## GaAlN2 (R3m), +2.4% biaxial strain in the (0001) plane
optB88-vdW results
energy relative to the unstrained cell: 17.07 meV/atom
mean in-plane stress, positive in tension: 9.914 GPa

## MnFe2 (Cmcm), +2.4% biaxial strain in the (100) plane
MEAM (force field) results
energy relative to the unstrained cell: 8.344 meV/atom
mean in-plane stress, positive in tension: 4.681 GPa